Calculated properties

gaseous Si(allyl)(OMe)3⁺ (doublet, cation of: (allyl)trimethoxysilane) was studied in ωB97X-D3(BJ), where its smallest O-Si-allyl angle equals 79 degrees and its largest O-Si-allyl angle equals 132 degrees.